P6$_3$/mmc Ti$_2$AlN(0001) on top of Fm-3m HfO$_2$(111) was studied in r²SCAN+rVV10 with HSE06 band edges (remark: this method failed a lab check: a barrier's change between two metals on one substrate), where its barrier height Φ$_{Bn}$ equals 1.16 eV and its barrier height Φ$_{Bp}$ equals 4.27 eV.